Calculations on HgCd4S5 [I-4] with DFT-LDA (remark: doubtful: it includes the strain energy of another functional's geometry) yield an E_form of -0.6 eV per atom.